At the r²SCAN+SOC level, V5Ir (Cmmm) shows a ΔE_f of -0.36 eV per atom.
According to PET-OMat-S (machine-learned potential), LuRu3B2 (P6/mmm) has a ΔE_f of -0.46 eV per atom.
According to AM05, Au2HgGeTe4 (I-42m) (remark: doubtful: it includes the strain energy of another functional's geometry) has a ΔE_f of -0.06 eV per atom.
According to vdW-DF2, SiGe5P8 (Cc) (remark: doubtful: it includes the strain energy of another functional's geometry) has a ΔE_f of 0.18 eV per atom.
According to DFT-HSE06, TaW3Mo3Al (R3) (remark: doubtful: it includes the strain energy of another functional's geometry) has a ΔE_f of 0.04 eV per atom.
According to DFT-r2SCAN, SnGe2C (R3m) has a ΔE_f of 0.45 eV per atom.
At the r²SCAN+rVV10 level, VInSbF6 (P3) shows a ΔE_f of -2.46 eV per atom.
At the DFT (LDA) level, Fe2SiGe (P4/mmm) shows a ΔE_f of -0.40 eV per atom.
According to DFT-r2SCAN, Ti3C2 (C2/m) has a ΔE_f of -0.96 eV per atom.
At the MS2 level, ScLaCuGa (F-43m) shows a ΔE_f of -0.33 eV per atom.
At the r²SCAN+D3(BJ) level, Sn3PtS4Se2Te2 (P1) shows a ΔE_f of -0.44 eV per atom.
According to DFT-r2SCAN, SrPbTi2SnO8 (Cm) has a ΔE_f of -2.68 eV per atom.